How well do first-principles methods describe B1 NaBr?

### Melting point
| source | value | notes |
|---|---|---|
| r²SCAN | 974.6 K | calculated |
| expt. | 747 °C, or 1020 K | NaCl type |
| expt. | 1013 K | NaCl type |
| expt. | 755 °C, or 1028 K | cubic |